Simulation summary

compound & space group & case & measured & theory & remark & result \\
\hline
PtZnSn & F-43m & - & - & DFT (r2SCAN) & - & formation energy -0.49 eV per atom \\
3C-SiC:VV⁰ (back atom: Sn) at ε = (+1.5, −2, −0.5)% & - & - & - & VASP (PBE) & - & zero-field splitting D 1576 MHz; rhombic splitting E 109 MHz \\
Ir7Al & Fm-3m & - & - & DFT-PBEsol & - & formation energy -0.22 eV per atom \\
GdCo3 & R-3m & - & saturation moment per atom = 0.55 μB & DFT (r2SCAN) & - & net magnetic moment 0.79 μB per atom \\
NaW2P3 & P63/mmc & (0001) surface & - & DFT-PBE & - & work function 2.10 eV \\
NiScThN3 & Imm2 & - & - & r²SCAN+rVV10 & - & volume 12.4 Å³ per atom \\
SmIr2B2 & Fddd & - & - & DFT (r2SCAN) & - & density 12.47 g/cm³; energy above competing phases -49 meV/atom; states at Fermi level 0.41 per eV per atom \\
La3Te2I2 & R-3m & - & - & vdW-DF3-opt2 & - & density 6.03 g/cm³; states at Fermi level 0.809 per eV per atom \\
ZnTe grown at 700 °C (anion share 0.4) with P at a doping level of 10^17 cm⁻³ & - & - & - & VASP (PBEsol) & an upper limit & log10 of the compensating charge per cm³ 12 \\
RbGeCl3 & R3c & - & - & r²SCAN+rVV10 & - & net magnetic moment 0.00 μB per atom \\
AgPo2Br & P21/c & - & - & r²SCAN+rVV10 & - & volume 32.4 Å³ per atom \\
TiPtAu(1 1 0) slab & P4/nmm & - & - & DFT (r2SCAN) & - & work function 4.77 eV \\
pyrazine-bridged coordination polymer [Cd(NbOF5)(C4H4N2)2] strained by −2% & - & - & - & our DFT code (PBE-D4) & - & free diameter at the neck 4.14 Å; binding of CO2 42.0 kJ/mol; binding of C2H2 47.3 kJ/mol; binding of Xe 36.8 kJ/mol \\
BaRuO5(10-14) slab & R32 & - & - & r²SCAN+rVV10 & may be polar & surface energy 0.47 J/m² \\
Eu2ThO4Se & P4/mmm & - & - & DFT (r2SCAN) & the magnetic order is undecided & largest atomic moment 6.06 μB; magnetisation 1.00 T; size of the spin polarisation at Fermi level 100 % \\
CaGaN & P4/nmm & neutral nitrogen vacancy (V(N)) & - & r²SCAN+rVV10 & - & change of the net moment by a vacancy 0.00 μB \\
Nb5SiSb2(1 0 0) slab & I4/mcm & - & - & DFT (r2SCAN) & - & surface energy 1.55 J/m² \\
PtBe & P63/mmc & (10-12) surface & - & DFT-PBE & - & surface energy 1.53 J/m² \\
NbC (B1) with C richness of 0.2 & - & - & - & our DFT code (PBE, five facets) & - & share of {100} facets 94.1 %; mean work function 3.73 eV; spread of the work function 162 meV; mean surface stress 3.75 N/m \\
W2ReSi6 & Immm & - & - & DFT-PBEsol & - & net magnetic moment 0.00 μB per atom \\
L12 ScPt3 & - & - & - & r²SCAN+rVV10 & - & net magnetic moment 0.00 μB per atom \\
ZrNi2As(1 0 0) slab & Fm-3m & ISPIN = 1 & - & DFT-PBE & - & surface energy 0.37 J/m² \\
Zn-doped SiGe (30% Ge, [Zn] = 10^18.7 cm⁻³) grown at 700 °C & - & - & - & our DFT code (r²SCAN) & in holes, at the solubility limit & log10 of the doping limit per cm³ 15.78 \\
Sr11Te9Cl4 & R-3m & - & - & hybrid DFT (HSE06) & - & calculated band gap 2.60 eV \\
ordered NaBr0.2Cl0.8 & I4/mmm & - & - & DFT (r2SCAN) & - & volume 22.9 Å³ per atom \\
Y2HgO4 & P-3m1 & magnesium dopant on an yttrium site (Mg(Y)) & - & r²SCAN, against HSE06's band edges & - & defect's acceptor level, above the valence-band top 1.21 eV; defect's deepest level, from the nearer band edge 1.21 eV \\
PbSbO2Br & I4mm & - & - & rev-vdW-DF2 & - & volume 19.8 Å³ per atom \\
YTcSi & P4/nmm & ISPIN = 1 & - & DFT (r2SCAN) & - & volume 19.1 Å³ per atom \\
NaBiO3 (sodium metabismuthate) & R3c & neutral oxygen vacancy (V(O)) & - & DFT (r2SCAN) & - & change of the net moment by a vacancy 0.00 μB \\
NiAlSi(1 1 1) slab & F-43m & - & - & PET-MAD & - & transition-state energy for splitting H2 by a learned potential, which relaxed the structures 0.50 eV; energy of H2's fragments side by side by a learned potential, which relaxed the structures -0.45 eV \\
bcc wolfram & - & - & - & DFT (r2SCAN) & - & net magnetic moment 0.00 μB per atom \\
RhO2H & R-3m & - & - & r²SCAN+rVV10 & - & volume 9.1 Å³ per atom \\